[GLLB-SC] GaInSc2O6 [R3, rhombohedral], -2.25% biaxial strain in the (0001) plane, other dimensions held: mean electron effective mass = 0.51 m_e
[r2SCAN] HSnPO3, sheet, +2.25% uniaxial strain in its plane, at right angles to a shortest lattice vector, other dimensions held (remark: doubtful): mean electron effective mass = 2.12 m_e
[PBEsol+U] MgMnSeTe [Pmm2] (remark: not the ground state): mean electron effective mass = 0.15 m_e
[r2SCAN+D4] AgHF2 [R-3m, rhombohedral]: mean electron effective mass = 0.57 m_e
[revPBE] MoWTe4, ultrathin sheet, +2% biaxial strain in its plane: mean electron effective mass = 0.38 m_e
[PBE] HfSiC2 [P3m1, trigonal]: mean electron effective mass = 0.56 m_e
[r2SCAN] HfMgO3 [Cm, monoclinic]: mean electron effective mass = 1.65 m_e
[PBE+D3(BJ)] Al4Se3S [P3m1, trigonal]: mean electron effective mass = 0.48 m_e
[r2SCAN] Sc2InAl3Mg3O12 [Cm], +0.5% biaxial strain in the (001) plane: mean electron effective mass = 0.43 m_e
[PBE] Al2Te3 [R3, rhombohedral], +4.5% shear strain between [1-100] and [0001]: mean electron effective mass = 0.16 m_e
[PBE] MgBaSe2 [R-3m, rhombohedral]: mean electron effective mass = 0.43 m_e
[r2SCAN] hexagonal AlYO3, -2.4% uniaxial strain along [1-100], other dimensions held: mean electron effective mass = 0.42 m_e
[LDA] Na4SSe [P4/mmm, tetragonal]: mean electron effective mass = 0.24 m_e
[LDA] Ge3Si3N8 [P-6, hexagonal]: mean electron effective mass = 0.37 m_e
[PBE] pseudobrookite Ti2MgO5 (remark: doubtful): mean electron effective mass = 1.85 m_e
[rev-vdW-DF2] W4SeTe7 [P3m1], -3% uniaxial strain along [1-100]: mean electron effective mass = 0.44 m_e
[PBEsol] AlScCu2O4 [P-6m2, hexagonal], +1.5% biaxial strain in the (11-20) plane: mean electron effective mass = 0.63 m_e
[PBE] LiNa5S6 [Amm2, orthorhombic], +2.4% biaxial strain in the (010) plane: mean electron effective mass = 0.37 m_e
[PBE] Ba2BiSbO6 [Fm-3m], +1.2% biaxial strain in the (001) plane: mean electron effective mass = 0.31 m_e
[PBE+D3(BJ)] W4Se7Te [Cm, monoclinic], +2.4% biaxial strain in the (100) plane: mean electron effective mass = 0.46 m_e
[PBE] corundum-type Rh2O3: mean electron effective mass = 2.54 m_e
[PBE] MoTiLi2O6 [Pmm2, orthorhombic] (remark: doubtful): mean electron effective mass = 0.67 m_e
[PBEsol] GaAlO3 [R3], +3% biaxial strain in the (0001) plane, other dimensions held: mean electron effective mass = 0.30 m_e
[LDA] SnSSe, ultrathin sheet: mean electron effective mass = 0.34 m_e